Relaxed structures from a DFT study of the reaction Ru(CH3)Cp(CO)2* → Ru(CH3)(CO)2* + (Cp)* on Ru(0001) precovered with 10.1 H per nm²

They can include metastable forms and reference structures, such as a clean host or a free molecule. Learned potentials proposed many of the starting structures, and made any amorphous part.

A slab (H16Ru100), relaxed in rev-vdW-DF2 with the first 50 atoms held:
116
Lattice="13.5531 0 0 -6.7765 11.7373 0 0 0 25" pbc="T T F"
Ru 0 1.565 6
Ru 2.711 1.565 6
Ru 5.421 1.565 6
Ru 8.132 1.565 6
Ru 10.842 1.565 6
Ru -1.355 3.912 6
Ru 1.355 3.912 6
Ru 4.066 3.912 6
Ru 6.777 3.912 6
Ru 9.487 3.912 6
Ru -2.711 6.26 6
Ru 0 6.26 6
Ru 2.711 6.26 6
Ru 5.421 6.26 6
Ru 8.132 6.26 6
Ru -4.066 8.607 6
Ru -1.355 8.607 6
Ru 1.355 8.607 6
Ru 4.066 8.607 6
Ru 6.776 8.607 6
Ru -5.421 10.955 6
Ru -2.711 10.955 6
Ru 0 10.955 6
Ru 2.711 10.955 6
Ru 5.421 10.955 6
Ru 1.355 0.782 8.138
Ru 4.066 0.782 8.138
Ru 6.777 0.782 8.138
Ru 9.487 0.782 8.138
Ru 12.198 0.782 8.138
Ru 0 3.13 8.138
Ru 2.711 3.13 8.138
Ru 5.421 3.13 8.138
Ru 8.132 3.13 8.138
Ru 10.843 3.13 8.138
Ru -1.355 5.477 8.138
Ru 1.355 5.477 8.138
Ru 4.066 5.477 8.138
Ru 6.777 5.477 8.138
Ru 9.487 5.477 8.138
Ru -2.711 7.825 8.138
Ru 0 7.825 8.138
Ru 2.711 7.825 8.138
Ru 5.421 7.825 8.138
Ru 8.132 7.825 8.138
Ru -4.066 10.172 8.138
Ru -1.355 10.172 8.138
Ru 1.355 10.172 8.138
Ru 4.066 10.172 8.138
Ru 6.777 10.172 8.138
Ru -0.001 1.564 10.266
Ru 2.708 1.563 10.268
Ru 5.423 1.565 10.274
Ru 8.136 1.563 10.27
Ru 10.848 1.564 10.264
Ru -1.355 3.912 10.262
Ru 1.355 3.912 10.263
Ru 4.063 3.912 10.259
Ru 6.78 3.912 10.262
Ru 9.49 3.912 10.267
Ru -2.708 6.263 10.265
Ru 0.001 6.258 10.262
Ru 2.712 6.26 10.266
Ru 5.422 6.266 10.251
Ru 8.13 6.261 10.262
Ru -4.07 8.605 10.252
Ru -1.355 8.608 10.264
Ru 1.361 8.604 10.265
Ru 4.072 8.611 10.26
Ru 6.778 8.609 10.268
Ru 5.423 10.949 10.258
Ru -5.418 10.953 10.265
Ru -2.71 10.954 10.266
Ru 0.002 10.953 10.271
Ru 2.715 10.954 10.258
Ru 12.203 0.741 12.346
Ru -2.742 7.848 12.344
Ru 2.731 7.847 12.341
Ru 5.42 7.845 12.349
Ru 8.148 7.839 12.323
Ru -4.075 10.143 12.342
Ru 4.075 10.166 12.321
Ru 6.769 10.168 12.324
Ru 1.334 0.754 12.367
Ru 4.067 0.758 12.393
Ru 6.781 0.777 12.395
Ru 9.508 0.755 12.364
Ru 0.003 3.107 12.392
Ru 2.737 3.142 12.388
Ru 5.422 3.134 12.357
Ru 8.114 3.143 12.388
Ru 10.841 3.106 12.394
Ru -1.376 5.486 12.39
Ru 1.377 5.491 12.39
Ru 4.089 5.486 12.362
Ru 6.77 5.493 12.361
Ru 9.474 5.509 12.362
Ru -0.001 7.846 12.393
Ru -1.371 10.163 12.364
Ru 1.395 10.171 12.365
H 1.346 2.338 13.413
H 9.501 2.338 13.417
H 12.199 2.32 13.421
H 4.062 2.361 13.427
H 6.775 2.369 13.434
H -2.718 4.712 13.416
H -0.001 4.7 13.402
H 2.728 4.713 13.437
H 8.117 4.745 13.432
H 5.433 6.295 13.446
H -1.376 7.056 13.413
H 1.365 7.06 13.418
H 0.004 9.37 13.424
H -4.098 11.693 13.42
H -1.374 11.721 13.436
H 1.402 11.712 13.435
